DFT results

Formula  Case  Method  Remark  Free energy of the pre-reaction complex with respect to the isolated reactants at 25 °C [kJ mol⁻¹]  G(first intermediate, adduct) − G(separated reactants) at 25 °C [kJ mol⁻¹]  Gibbs free energy of TS2 (Si–O bond formation) relative to the separated reactants at 25 °C [kJ mol⁻¹]  Free energy of intermediate 2 (an adduct) with respect to the isolated reactants at 25 °C [kJ mol⁻¹]  Gibbs energy of the third transition state relative to the separated reactants (Si-Si breaks and 2 H transfers, 25 °C) [kJ/mol]  Product-complex free energy at 25 °C, referenced to the free reactants [kJ mol⁻¹]
the aqueous cleavage of the Si-Si bond of SiF3-SiH3 (a cluster model of silicon) by F⁻  3 further explicit waters, etchant at 1 mol/L, associative path  r²SCAN-D4/SMD//B3LYP-D4  this method missed its lab check  38.5  -23.0  -4.7  -13.1  43.9  -136.8